Formula  Space group  Case  Functional  Remark  Result
CaTi2O4  Cmcm  -  r2SCAN+D3(BJ)  -  density of states within about 0.4 eV of the Fermi level 0.412 states/eV per atom
Y4RuCu3  P4/mmm, no. 123  -  DFT-PBEsol  -  density of states within about 0.2 eV of the Fermi level 0.654 states/eV per atom; shear modulus (Hill average) 39.40 GPa; Young's modulus (Hill average) 102.6 GPa; elastic constant C11 146.6 GPa; elastic constant C12 57.39 GPa; elastic constant C13 60.39 GPa
Na3BaCa2Sb2Bi  Amm2  -  DFT-PBEsol  doubtful  mean electron mass 0.43 m_e
SnZnS2  P63mc  sheet, 2 layers  DFT (LDA)  doubtful  work function 3.57 eV
Li2TiN2(11-20) slab  P-3m1, no. 164  7.6 Å film  DFT-HSE06  -  electron affinity 2.18 eV
InSbSe  Pm, no. 6  two-dimensional (2D) nanosheet, 2 layers  HSE06+D3  -  theoretical band gap 1.51 eV
DyNiSb2  P4/nmm, no. 129  -  HISS  -  theoretical band gap 0.00 eV
La2Ni3IrSn4  C222, no. 21  lead on the tin site (site 2 of 3), 1 in 12  PET-OMAD-S (machine-learned potential)  -  substitution energy 0.81 eV
CrNbCN(11-20) slab  R3m, no. 160  7.6 Å film  PET-OMat-S (machine-learned potential)  -  surface energy 2.19 J/m2
K2CrOF5  Cmcm, no. 63  -  DFT-r2SCAN  -  lattice constant a 8.471 Å; lattice constant b 7.780 Å; lattice constant c 8.190 Å
Mg2Pd5Au5  C2/m, no. 12  neutral magnesium antisite on the palladium site (next to 6 Au, 2 Mg and 4 Pd), 36-atom cell  DFT-PBEsol  -  density of states within about 0.4 eV of the Fermi level 0.354 states/eV per atom
TlGeSbBr6(11-20) slab  P312, no. 149  3.6 Å film  DFT-PBEsol  -  electron affinity 4.22 eV
CaAg6Ga4  P-6m2  -  DFT-r2SCAN  -  lattice constant a 7.391 Å; lattice constant c 4.349 Å
ZnP2(010) slab  Pna2_1, no. 33  5.1 Å film  DFT-r2SCAN  doubtful  work function 5.00 eV
ScRhCuSi2  I-4m2, no. 119  neutral copper antisite on the rhodium site, 25-atom cell  SCAN+rVV10  -  density of states within about 0.4 eV of the Fermi level 0.477 states/eV per atom
ordered Sr0.5Ca0.5I2  P2/m, no. 10  two-dimensional (2D) nanosheet, 1 layer  vdW-DF3-opt2  -  electron affinity 2.98 eV